Computed values

Q: What does r2SCAN+rVV10 give for the reaction SiHCl3(g) → SiHCl2* + Cl* (dissociative adsorption; SiHCl2 goes to the P atom and Cl to the Si atom) at the two atoms of one dimer (bare Si and bare P) on otherwise H-covered Si(001) with a (2×1) reconstruction (slab model with a 2.36 nm² lateral cell)?
A: The Si–P distance for the bond formed in the reaction, in the product is 2.24 angstrom and the Cl–Si distance for the bond formed in the reaction, in the product is 2.09 angstrom.